Calculations on O₆RuSr₂Ta [P4/mmm] with SCAN yield a density of states within about 0.2 eV of the Fermi energy of 0.188 states/eV per atom, a spin polarization ratio near the Fermi energy of -81.94 % and a maximum atom-resolved spin moment of 0.784 Bohr magnetons.
With PBEsol, we obtain for fcc aluminum a unit cell dimension a of 4.012 Å, a mass density of 2.775 g cm⁻³, an average nearest-neighbour interatomic distance of 2.837 Å and a smallest separation between any aluminum atom and another atom of 2.837 Å. Experimentally, it has a = 4 Å (fcc, 298 K) and a density of 2.7 g/cm³ (cast).
With r2SCAN+D3(BJ), we obtain for SSeTi [P2/m] (remark: doubtful) a density of states within about 0.2 eV of the Fermi energy of 0.133 states/eV per atom.
Calculations on HfN₂V [P-6m2] ((0001) biaxial strain, ε = +2.4%) with PBEsol yield a unit cell dimension a of 3.004 Å, a c lattice constant of 5.227 Å, a mass density of 10.47 g cm⁻³, an average nearest-neighbour interatomic distance of 2.148 Å, a smallest first-neighbour distance of hafnium of 2.222 Å and a longest Hf–X distance (X = first-shell neighbor) of 2.222 Å.